With PBE, we obtain for CoMnS2 [P-3m1] an average DOS within approximately ±0.2 eV of the Fermi level of 0.539 states/eV per atom, a DOS spin polarization near E_F of 14.98 % and a largest atomic spin magnetic moment of 2.583 Bohr magnetons.